Calculations on orthorhombic ZrNbTaHfO₈ (Cmm2, orthorhombic) with r2SCAN yield a calculated band gap of 0.00 eV.